Computed values

| Crystal | Symmetry | Case | Functional | Remark | Result |
|---|---|---|---|---|---|
| Al3Ti | I4/mmm | off-center F on Ti's site, D022 structure | LAK + defect scattering theory | not checked against measurements | residual resistivity in the dilute limit (averaged over directions) 42.0 μΩ cm per at.% |
| model SiOCH: methylated a-SiO$_{2}$, 2.8 Si-CH$_{3}$ nm⁻², 1.4 OH nm⁻² | - | reaction O-H* + Ru(tmm)(CO)3 → O-Ru(CO)3(tmm·H)* (Ru(tmm)(CO)3 = tricarbonyl(trimethylenemethane)ruthenium) at a full inhibitor layer of butylphosphonic acid (bound by BuPO3H2 + OH* → PC4H10O3* + H2O; 0.7 per nm²), lateral cell area: 1.45 nm² | HSE06-D3(BJ)//r2SCAN+rVV10 | not checked against measurements; one patch of a glass that a learned potential made; the slab may have a lower form | transition-state energy (relative to the separated reactants) 0.93 eV; activation barrier (from the adsorbed state) 1.60 eV; shift of the transition-state energy by the inhibitor (inhibited less uninhibited surface, each at its best site) 0.49 eV; reaction energy (from the separated reactants to the adsorbed products) -0.09 eV |
| gaseous HfEt(NMe2) | - | name: (dimethylamido)(ethyl)hafnium | ωB97M-V without VV10//ωB97X-D3(BJ) | the spin-orbit correction may lower a closed shell slightly too much | dipole moment 1.40 D |
| hexagonal lanthanum(III) oxide | - | Mn-for-La substitution, total magnetic moment 2 μB for q = +4 and 1 μB for q = +3 | r2SCAN | the spin is unsure; may be a broken-symmetry spin state; one charge would lose its carrier to a band; the host itself traps this carrier about as well; this method missed its lab check | transition level above valence band (+4/+3) -0.25 eV; transition level below conduction band (+4/+3) 4.48 eV |
| isolated Ni⁰–I⁰ atom pair | - | energetically lowest electronic state obtained | scalar-relativistic r2SCAN | - | highest occupied orbital energy (1.3 Å apart) -5.69 eV; highest occupied orbital energy (1.4 Å apart) -5.36 eV; highest occupied orbital energy (1.5 Å apart) -5.17 eV; highest occupied orbital energy (1.6 Å apart) -5.04 eV; highest occupied orbital energy (1.8 Å apart) -4.95 eV; highest occupied orbital energy (2 Å apart) -4.85 eV |
| gas-phase dissociative ionization e⁻ + PCl2(OSiMe3) → PCl2 + OSiMe3⁺ (rearranged) + 2 e⁻ | - | - | r2SCAN-D4//ωB97X-D3(BJ) | not checked against measurements | thermochemical threshold energy at 0 K 10.29 eV |
| clean β-Ga$_{2}$O$_{3}$(010) surface | - | C atom (in C5HF6O2; bonded to H and 2 C, and to Ga of the surface) of reacted hexafluoroacetylacetone (enol) (split into C5HF6O2 (on Ga and O) and H (on O)), surface coverage 0.73 nm⁻² | HSE06 ΔSCF on r2SCAN+rVV10 geometries | its lab check passed, but had no case like this; the surface is metastable, as it has a lower form; other products may be lower | core-level C 1s binding energy (from the vacuum level of the adsorbate-free surface, calibrated to one measured line) 290.50 eV |
| gaseous GeMe2(OPh) | - | name: dimethyl(phenoxo)germanium | ωB97M-V//ωB97X-D3(BJ) | not checked against measurements | adiabatic ionization energy 6.37 eV |